α-cristobalite SiO2(101) with 4.9 single silanols per nm², reaction O-SiH2I* + H2O2 → O-SiHI(OH)* + H2O (oxidant's insertion; following O-H* + SiH2I2 → O-SiH2I* + HI; the grafted Si is bonded to one O of the surface), 1.63 nm² cell by rev-vdW-DF2//r2SCAN+rVV10 (remark: not checked against measurements) → adsorption energy before reaction (negative if bound) -0.68 eV